Crystal	Symmetry	Case	Functional	Remark	Result	observed
Sc4AlN5	I4/m	-	r²SCAN	-	reciprocal of the direction-averaged inverse hole effective mass 0.385 m_0	-
GaBN2	P3m1	+1% biaxial strain in the (0001) plane	GGA-PBEsol	-	reciprocal of the direction-averaged inverse hole effective mass 0.702 m_0; E_strain 2.642 meV atom⁻¹; direction-averaged in-plane stress σip (positive for tension) 5.075 GPa	-
Ga2Al2B3N7	Imm2	-	vdW-DF-C09	-	reciprocal of the direction-averaged inverse hole effective mass 0.827 m_0	-
CFN	Imm2	at a pressure of 1 GPa	mTASK	-	reciprocal of the direction-averaged inverse hole effective mass 3.570 m_0	-
MgSc2S4	R-3m	-	r2SCAN+D3(BJ)	-	reciprocal of the direction-averaged inverse hole effective mass 1.751 m_0	-
C6H8O4	P1	-	PBEsol+D3(BJ)	-	reciprocal of the direction-averaged inverse hole effective mass 4.754 m_0	-
Al2Se3	I41md	-	r²SCAN	-	reciprocal of the direction-averaged inverse hole effective mass 0.629 m_0; G_VRH 18.06 GPa; VRH Young's modulus 44.81 GPa; C11 73.54 GPa; C12 12.45 GPa	-
Zr2SOH2Br2	Pm	-	r2SCAN+rVV10	-	reciprocal of the direction-averaged inverse hole effective mass 1.023 m_0; median energy of optical excitations 5.976 eV	-
fergusonite LuNbO4	-	+1% axial strain in the [010] direction	r2SCAN+SOC	-	reciprocal of the direction-averaged inverse hole effective mass 1.887 m_0; E_strain 0.765 meV atom⁻¹; stress along the uniaxial loading direction (positive for tension) 2.054 GPa	-
gray Se	-	-	LDA	doubtful: it relaxed to a cell whose proportions differ from the given one's by over 8%	reciprocal of the direction-averaged inverse hole effective mass 0.130 m_0	hole mass = 1.4 m_e (trigonal, density-of-states)
SO2	Aea2	-	GLLB-SC	-	reciprocal of the direction-averaged inverse hole effective mass 2.368 m_0	-
C5N4	R3c	at a pressure of 2 GPa	GLLB-SC	doubtful	reciprocal of the direction-averaged inverse hole effective mass 2.791 m_0	-
BaCaScNbO6	R3	on the lattice of BaSrScNbO6	GGA-PBEsol	doubtful: this method may have relaxed the cell to another structure than the given one	reciprocal of the direction-averaged inverse hole effective mass 2.837 m_0	-
ZnO	P3m1	+2.4% axial strain in the [11-20] direction	GGA-PBEsol	-	reciprocal of the direction-averaged inverse hole effective mass 0.359 m_0; median energy of optical excitations 5.697 eV; E_strain 2.343 meV atom⁻¹; stress along the uniaxial loading direction (positive for tension) 2.667 GPa	unstrained ZnO (wurtzite, P63mc): hole mass = 0.59 m_e
Ba2SnTe3	C2/c	-	GLLB-SC	-	reciprocal of the direction-averaged inverse hole effective mass 1.064 m_0	-
C4H5BrClN3	P-1	+1.5% biaxial strain in the (001) plane	rVV10	doubtful	reciprocal of the direction-averaged inverse hole effective mass 1.804 m_0	-